SnK₂TeSe₂ (#2)
functional: r²SCAN+rVV10
formation energy: -0.95 eV/atom

Mg₃Fe₃P₄O₁₆ (#1)
functional: r²SCAN+U
electron band mass: 27.00 m_e

Sc₅ZnSe₄ (#87)
functional: DFT-r2SCAN
bulk elastic modulus: 81 GPa

SnMn₅Br₁₂ (#12)
functional: r²SCAN+U+rVV10
electron effective mass me* along the b direction: 1.1 m_e
a-axis electron effective mass: 1.2 m_e